[r2SCAN+rVV10] monoclinic Rb2Te5 [C2/m, No. 12], at T = 300 K: Λ_median of heat-carrying phonons = 7.5 nm, v_median of heat-carrying phonons = 1.3 km s⁻¹, median τ of heat-carrying phonons = 5.6 ps
[DFT-r2SCAN] monoclinic Zr3O3N2 [Cm, No. 8], at T = 600 K: Λ_median of heat-carrying phonons = 39 nm, v_median of heat-carrying phonons = 3.7 km s⁻¹, median τ of heat-carrying phonons = 8.7 ps
[DFT-r2SCAN] β-WSi2, at T = 300 K: Λ_median of heat-carrying phonons = 73 nm, v_median of heat-carrying phonons = 3.7 km s⁻¹, median τ of heat-carrying phonons = 17 ps
[r2SCAN+rVV10] monoclinic NbS2Br2 [C2/m, No. 12], at T = 300 K: Λ_median of heat-carrying phonons = 46 nm, v_median of heat-carrying phonons = 2.4 km s⁻¹, median τ of heat-carrying phonons = 17 ps
[r2SCAN+U] rhombohedral CrAuF6 [R-3, No. 148], at T = 600 K: Λ_median of heat-carrying phonons = 19 nm, v_median of heat-carrying phonons = 3.1 km s⁻¹, median τ of heat-carrying phonons = 6.1 ps
[r2SCAN+rVV10] monoclinic Sr5P8 [C2/m, No. 12], at T = 600 K: Λ_median of heat-carrying phonons = 14 nm, v_median of heat-carrying phonons = 2.6 km s⁻¹, median τ of heat-carrying phonons = 4.9 ps
[r2SCAN+rVV10] cubic MnLu2Se4 [Fd-3m, No. 227], at T = 600 K: Λ_median of heat-carrying phonons = 48 nm, v_median of heat-carrying phonons = 1.8 km s⁻¹, median τ of heat-carrying phonons = 22 ps
[DFT-r2SCAN] NaBa3TaO6 [R-3c], at 300 K: Λ_median of heat-carrying phonons = 36 nm, v_median of heat-carrying phonons = 2.4 km s⁻¹, median τ of heat-carrying phonons = 13 ps
[DFT-r2SCAN] orthorhombic RhCu2F6 [Pnnm, No. 58], at T = 300 K: Λ_median of heat-carrying phonons = 13 nm, v_median of heat-carrying phonons = 1.9 km s⁻¹, median τ of heat-carrying phonons = 5.4 ps
[DFT-r2SCAN] rhombohedral ScAlB2O6 [R-3, No. 148], at T = 600 K: Λ_median of heat-carrying phonons = 17 nm, v_median of heat-carrying phonons = 5.1 km s⁻¹, median τ of heat-carrying phonons = 3.2 ps
[r2SCAN+rVV10] tetragonal Ga2BiSe4 [P4/nnc, No. 126], at T = 300 K: Λ_median of heat-carrying phonons = 57 nm, v_median of heat-carrying phonons = 1.6 km s⁻¹, median τ of heat-carrying phonons = 38 ps
[r2SCAN+rVV10] TlHoTe2 [R-3m], at 300 K: Λ_median of heat-carrying phonons = 16 nm, v_median of heat-carrying phonons = 1.4 km s⁻¹, median τ of heat-carrying phonons = 10 ps
[r2SCAN+rVV10] orthorhombic Sn2ZrSe4 [Pbam, No. 55], at T = 300 K: Λ_median of heat-carrying phonons = 7.0 nm, v_median of heat-carrying phonons = 1.5 km s⁻¹, median τ of heat-carrying phonons = 4.7 ps
[DFT-r2SCAN] zinc-blende GeSi [F-43m, No. 216], at T = 600 K: Λ_median of heat-carrying phonons = 300 nm, v_median of heat-carrying phonons = 3.5 km s⁻¹, median τ of heat-carrying phonons = 75 ps
[DFT-r2SCAN] NiAs-type TiS, at T = 600 K: Λ_median of heat-carrying phonons = 17 nm, v_median of heat-carrying phonons = 4.1 km s⁻¹, median τ of heat-carrying phonons = 4.1 ps
[r2SCAN+rVV10] hexagonal SrBaAs2 [P-62m, No. 189], at T = 300 K: Λ_median of heat-carrying phonons = 23 nm, v_median of heat-carrying phonons = 2.0 km s⁻¹, median τ of heat-carrying phonons = 8.6 ps